Simulation summary

compound	system	method	remark	result
gas-phase ligand-exchange reaction ScCl₃ + SiH₂Cl₂ → ScHCl₂ + SiHCl₃	-	PW6B95-D3(BJ)//ωB97X-D3(BJ)	not checked against measurements	ΔH_rxn at 298 K 128.4 kJ/mol
the gas-phase oxidative addition IrCp(CO) + CH4 → IrH(CH3)Cp(CO)	-	CCSD(T)//ωB97X-D3(BJ)	the same calculation in ωB97M-V missed its lab check on transition metals' reaction enthalpies; strong spin-orbit coupling is left out	ΔH_rxn at 298 K -175.8 kJ/mol
the gas-phase reaction Al(CH3CH(CH2)CH3)2(Me-amd) → AlH(CH3CH(CH2)CH3)(Me-amd) + CH3C(CH2)CH3	Me-amd: N,N'-dimethylacetamidinate	ωB97M-V//PBE0-D3(BJ)	not checked against measurements	enthalpy of reaction at 298 K 105.6 kJ/mol
gas-phase metathesis of TaCl₅ with SiH₃N(CH₃)₂ to form Ta(N(CH₃)₂)Cl₄ and SiH₃Cl	-	r2SCAN-D4//ωB97X-D3(BJ)	not checked against measurements	ΔH_rxn at 298 K -33.7 kJ/mol
gas-phase reaction AlH2(Me-amd) → AlH(Me-amd) + H	Me-amd: N,N'-dimethylacetamidinate	ωB97M-V//PBE0-D3(BJ)	not checked against measurements	enthalpy of reaction at 298 K 375.3 kJ/mol
gas-phase reaction WH6 + NH3 → WH5(NH2) + H2	-	ωB97M(2)//PBE0-D3(BJ)	not checked against measurements	enthalpy of reaction at 298 K -114.5 kJ/mol
gas-phase reaction Ru(acac)3 + NH3 → Ru(NH2)(acac)2 + Hacac	acac: acetylacetonato	PBE0-D3(BJ)	not checked against measurements	enthalpy of reaction at 298 K 121.2 kJ/mol; reaction entropy ΔS_r (298 K, 1 bar) 59 J/(mol K)
gas-phase reaction Al(CH3CH(CH3)O)(N(CH3)2)2 → Al(N(CH3)2)2(CH3CHO) + CH3	-	ωB97M-V//PBE0-D3(BJ)	not checked against measurements	enthalpy of reaction at 298 K 357.0 kJ/mol
gas-phase reaction RhH(PF3)4 → RhH(PF3)3 + PF3	-	rev-vdW-DF2//PBE0-D3(BJ)	not checked against measurements	enthalpy of reaction at 298 K 115.0 kJ/mol
gas-phase protolysis Ni(CH2CHCH2)Cp + HCOOH → Ni(HCOO)Cp + CH3CHCH2	-	PW6B95-D3(BJ)//ωB97X-D3(BJ)	the same calculation in ωB97M-V missed its lab check on transition metals' reaction enthalpies	ΔH_rxn at 298 K -54.0 kJ/mol
the gas-phase reaction Co(iPr-dad)2 → Co(CH3CH(CH3)NCHCHNCHCH3)(iPr-dad) + CH3	iPr-dad: 1,4-diisopropyl-1,4-diazabutadiene	ωB97M(2)//PBE0-D3(BJ)	not checked against measurements	enthalpy of reaction at 298 K 224.2 kJ/mol
the gas-phase reaction Se(OtBu)2 + NH3 → Se(NH2)(OtBu) + tBuOH	-	ωB97M-V//PBE0-D3(BJ)	not checked against measurements	enthalpy of reaction at 298 K -2.5 kJ/mol; reaction Gibbs free energy at 298 K and 1 bar -14 kJ/mol; reaction Gibbs free energy at 500 K and 1 bar -24 kJ/mol; reaction Gibbs free energy at 700 K and 1 bar -34 kJ/mol